First-principles data

(100) slab in vacuum with 7 cation layers cleaved from bulk rock-salt MgO (space group Fm-3m), 3×3 lateral cell (79 Å²), no adsorbates, 1 substitutional Sr at Mg sites, dopants in the subsurface cation layer
functional: one-shot HSE06 on r2SCAN+rVV10 orbitals and geometries
remark: not checked against measurements
solution energy (taking up rock-salt SrO and giving off rock-salt MgO): 2.754 eV per Sr